Computed values

rVV10 gives W₄SSe₇ (P3m1) an enthalpy of formation of -0.3 eV atom⁻¹.
HSE gives ZnBaSi (P6̄m2) an enthalpy of formation of -0.4 eV atom⁻¹.
r²SCAN gives LiSbTe₂ (R3̄m) an enthalpy of formation of -0.5 eV atom⁻¹.
In experiments on SnO2 (rutile, P42/mnm), the formation enthalpy is -2.006 eV/atom. vdW-DF2 gives SnO₂ (I4̄) an enthalpy of formation of -1.4 eV atom⁻¹.
MACE-MPA-0 (machine-learned potential) predicts that Ru₂HfSc₂ (P3̄m1) has an enthalpy of formation of -0.4 eV atom⁻¹.
r²SCAN gives MoTa (Cmme) an enthalpy of formation of -0.1 eV atom⁻¹.
HSE gives Pt₄InHf₅ (C2/m) an enthalpy of formation of -0.9 eV atom⁻¹.
PET-MAD-S 1.6 (machine-learned potential) predicts that AgAlSSe (I212121) has an enthalpy of formation of -0.8 eV atom⁻¹.